HISS gives CoVO4(110) surface [Cmcm] (thickness t = 13.5 Å) a magnetization M of 0.11 μ_B/atom. HSE06 hybrid DFT gives Be2HgZn3S6(100) surface [C2] (thickness t = 16.7 Å) an E_vac − E_VBM of 6.60 eV. HSE06 hybrid DFT gives a lead-for-indium substitution in MgLaZn2In [I-4m2] (1/5 substitution) a substitution energy of 0.01 eV. GGA-PBEsol gives La3NiIr2Zn3 [P-62m] a density of states within about 0.4 eV of the Fermi energy of 0.574 states/eV per atom and an energy of mixing ΔE_mix (reference states: LaIrZn and LaNiZn, both in space group P-62m) of -15.96 meV atom⁻¹. GGA-PBEsol predicts that the (100) surface of CdSn4Se5 [I4/m] (18.6 Å film) has an E_vac − E_VBM of 4.17 eV. r2SCAN meta-GGA gives a (10-10)-oriented slab of HfAgZn (thickness: approx. 13 Å, indexing: ordered cell, substitution: Cd for outermost Ag) a work function φ of 4.32 eV. DFT-LDA gives dinickel germanide [P6_3/mmc] a density of states within about 0.4 eV of the Fermi energy of 0.550 states/eV per atom. N12 predicts that Heusler Co2MnGa has a density of states within about 0.4 eV of the Fermi energy of 0.675 states/eV per atom, a DOS spin polarization near E_F of 62.36 % and a maximum local spin moment of 2.605 μ_B. In the lab, Co2MnGa (Fm-3m) shows an ordered moment of 3 μB (L21, for Mn). r2SCAN meta-GGA predicts that a palladium-for-germanium substitution in D019 Fe3Ge (1/6 substitution) has a density of states within about 0.4 eV of the Fermi energy of 0.666 states/eV per atom, a DOS spin polarization near E_F of -42.42 %, a total spin moment per cell of 46.9 μ_B and a maximum local spin moment of 2.716 μ_B. HSE06 hybrid DFT gives Zn2GaPN4 [Pmn2_1] a ρ of 5.607 g cm⁻³, an average nearest-neighbour interatomic distance of 1.776 angstrom, a lattice parameter a of 6.080 angstrom, a b-axis length of 5.495 angstrom, a unit cell dimension c of 5.097 angstrom and an average distance between Zn and its 4 nearest neighbours of 2.026 angstrom. HSE06 hybrid DFT gives an arsenic-for-antimony substitution (next to 2 Mo, 3 Sb and 1 V) in VMoSb4 [Cm] (1/24 substitution) a substitution energy of -0.42 eV. HSE06 hybrid DFT predicts that CuZn3Ga(010) surface [Cmcm] (thickness t = 17.2 Å) (remark: doubtful: it includes the strain energy of another functional's geometry) has a specific surface energy of 0.96 J m-2. r2SCAN meta-GGA gives the (11-20) surface of Hf6SnC [R-3] (4.2 Å film) a density of states within about 0.2 eV of the Fermi energy of 1.020 states/eV per atom. GGA-PBEsol predicts that a selenium-for-copper substitution in delafossite LaCuO2 [R-3m] (1/8 substitution) has a total spin moment per cell of 1 μ_B. HISS gives the (001) surface of Zr2CoGe [P21/m] (13.7 Å film) (remark: doubtful: it includes the strain energy of another functional's geometry) a specific surface energy of 1.76 J m-2. r2SCAN meta-GGA predicts that a copper-for-platinum substitution (site 2 of 2) in MgScPt4Si2 [Amm2] (1/12 substitution) has a substitution energy of 1.20 eV. optPBE-vdW predicts that a cadmium-for-copper substitution in CuHgF5 [C2/m] (1/4 substitution) (remark: doubtful: it includes the strain energy of another functional's geometry) has a substitution energy of -0.66 eV. HISS gives CoNiGe [Pmc2_1] a density of states within about 0.4 eV of the Fermi energy of 0.382 states/eV per atom. optPBE-vdW predicts that neutral copper on the zinc site (5-fold site) in Ca2Cu4Zn3Al [P-4m2] (30-atom cell, μ_i = μ_i(pure element)) (remark: doubtful: it includes the strain energy of another functional's geometry) has a formation enthalpy of 0.27 eV. r2SCAN+SOC gives Cu3Sn(111) surface [Pm-3m] (thickness t = 8.8 Å) a density of states within about 0.2 eV of the Fermi energy of 0.410 states/eV per atom. r2SCAN+D3(BJ) gives an indium-for-zinc substitution (next to 4 Te) in ordered ZnS0.2Te0.8 [Cm] (1/25 substitution) (remark: doubtful: it includes the strain energy of another functional's geometry) a substitution energy of 1.49 eV. rev-vdW-DF2 predicts that an isolated sheet of cobalt(III) chloride [R-3] (1L) has a cleavage energy E_cl of 0.24 J m-2. r2SCAN meta-GGA gives the neutral nickel vacancy in SrNi2Si [Pmmn] (32-atom cell, μ_i = μ_i(pure element)) a formation enthalpy of 1.13 eV. r2SCAN meta-GGA predicts that an yttrium-for-strontium substitution in SrAuSbSe3 [P2_1/m] (1/4 substitution) has a density of states within about 0.4 eV of the Fermi energy of 0.145 states/eV per atom.